First-principles data

A (011) slab of Nb-Zn-Al compound NbZnAl (Imma, no. 74) (outermost layer Zn2Al, subsurface Nb) was studied in r²SCAN, where its WF equals 4.63 eV.
A (10-10) slab of Pt-Al compound Pt2Al3 (P-3m1, no. 164) (outermost layer a half layer of Al, subsurface PtAl) was studied in r²SCAN, where its WF equals 4.22 eV.
Within r²SCAN, the (101) surface of BaAl4 (I4/mmm) (ending in Al over Al and Al) is found to have a WF of 4.44 eV.
Within r²SCAN, a (211) slab of filled β-manganese Mo3Co2N (outermost layer Mo, subsurface 2 Mo) is found to have a WF of 4.01 eV.
Within r²SCAN, a (110) slab of platinum silicide Pt12Si5 (I4/m, no. 87) (outermost layer Pt, subsurface Si) is found to have a WF of 5.10 eV.
Within r²SCAN, a (101) slab of Ho-Fe-Al compound HoFe4Al8 (I4/mmm, no. 139) (outermost layer Al, subsurface Al and Fe2Al2) is found to have a WF of 4.22 eV.
The (0001) surface of Fe3AlGe (R-3m) (ending in Fe3Al over Fe3Al) was studied in r²SCAN, where its WF equals 4.86 eV.
Within r2SCAN+rVV10, a (10-1) slab of niobium selenide NbSe3 (P2_1/m, no. 11) (outermost layer Se, subsurface 2 Se) is found to have a WF of 4.75 eV.
Within r²SCAN, a (010) slab of lanthanum platinum germanide La2Pt3Ge (Pmm2, no. 25) (outermost layer LaPtGe, subsurface LaPt2) is found to have a WF of 3.77 eV.
Within r²SCAN, a (110) slab of nickel titanium vanadium sulfide NiTiVS4 (Imma, no. 74) (outermost layer Ni, subsurface TiVS4) is found to have a WF of 5.16 eV.
A (100) slab of Sc-Ti-Fe compound ScTiFe4 (F-43m, no. 216) (outermost layer Sc, subsurface 2 Fe) was studied in r²SCAN, where its WF equals 3.17 eV.
Within r²SCAN, a (111) slab of Heusler Fe2MnSi (outermost layer Mn, subsurface Fe) is found to have a WF of 3.42 eV.
Within r²SCAN, the (001) surface of YTiRuSi2 (I-4m2) (ending in half a plane of Si over Y) is found to have a WF of 4.57 eV.
A (001) slab of Ca-Pt-Ga compound Ca2Pt2Ga (C2/c, no. 15) (outermost layer a half layer of Ga, subsurface Ca) was studied in r²SCAN, where its WF equals 3.04 eV.
A (10-11) slab of Ti2CN (R-3m, no. 166) (outermost layer a half layer of N, subsurface Ti) was studied in r²SCAN, where its WF equals 4.09 eV.
Within r²SCAN, the (001) surface of Ca5InAl2 (I4/mcm) (ending in In over 2 Ca) is found to have a WF of 3.82 eV.
Within r2SCAN+rVV10, a (010) slab of titanium telluride TiTe5 (Cmcm, no. 63) (outermost layer 2 Te, subsurface Te) is found to have a WF of 4.52 eV.
Within r²SCAN, the (11-20) surface of NaLi2Ru6O12 (P-6) (ending in NaLi2 over O) is found to have a WF of 2.84 eV.
Within r²SCAN, a (001) slab of Gd-Au compound GdAu (Cmcm, no. 63) (outermost layer GdAu, subsurface GdAu) is found to have a WF of 3.40 eV.
The (021) surface of HfGe2 (Cmcm) (ending in Ge over Ge and Hf) was studied in r²SCAN, where its WF equals 4.65 eV.
The (001) surface of Sr2IrPd3Sn4 (P-4m2) (ending in Sr over Sn) was studied in r²SCAN, where its WF equals 1.77 eV.
A (101) slab of zirconium antimonide Zr3Sb (I-4, no. 82) (outermost layer Sb, subsurface Zr) was studied in r²SCAN, where its WF equals 3.72 eV.
Within r²SCAN, a (010) slab of calcium titanium oxide Ca4Ti4O11 (P1, no. 1) (outermost layer O, subsurface Ca) is found to have a WF of 2.94 eV.
The (100) surface of YHfRu2 (P4/mmm) (ending in YHf over 2 Ru) was studied in r²SCAN, where its WF equals 3.41 eV.
Within r²SCAN, a (101) slab of Nd-Cu-Al compound NdCu4Al8 (I4/mmm, no. 139) (outermost layer a half layer of Al, subsurface NdCu2Al2) is found to have a WF of 3.99 eV.
Within r²SCAN, a (301) slab of Ta-Rh compound Ta4Rh5 (I4/mmm, no. 139) (outermost layer Ta, subsurface Ta2Rh5) is found to have a WF of 4.82 eV.
Within r²SCAN, a (111) slab of Yb-Sn compound YbSn3 (Pm-3m, no. 221) (outermost layer YbSn3, subsurface YbSn3) is found to have a WF of 3.86 eV.
Within r²SCAN, a (001) slab of yttrium nickel platinum germanide Y2NiPt3Ge4 (P-4m2, no. 115) (outermost layer a half layer of Pt, subsurface Y) is found to have a WF of 3.80 eV.
Within r²SCAN, the (100) surface of HfRhCuSn (F-43m) (ending in RhCu over HfSn) is found to have a WF of 4.50 eV.
A (100) slab of scandium ruthenium germanide ScRuGe2 (Pbam, no. 55) (outermost layer 2 Sc, subsurface ScGe2) was studied in r²SCAN, where its WF equals 3.76 eV.
Within r²SCAN, a (0001) slab of Ti5Si3B (P6_3/mcm, no. 193) (outermost layer Ti3Si3, subsurface Ti2B) is found to have a WF of 4.36 eV.
Within r²SCAN, a (001) slab of Rh-In-Ga compound Rh4In3Ga (P4/mmm, no. 123) (outermost layer a half layer of In, subsurface Rh) is found to have a WF of 3.90 eV.